[LDA] tetragonal Hf2MoCd in #123: volume = 18.6 Å³/atom
[PBEsol] trigonal WSn4C5 in #156: volume = 15.2 Å³/atom